Computed values

compound; functional; remark; reaction energy at infinite separation of the adsorbed species [eV]
the reaction CH3CHC(C)O* + O* → CH2CHC(C)O* + OH* on Ru(10-15); optB88-vdW//rev-vdW-DF2; not checked against measurements; 0.16
Mo(CH3)* → Mo* + CH3* on the Mo(321) surface; rev-vdW-DF2; this method puts whole depositions too far uphill; -0.16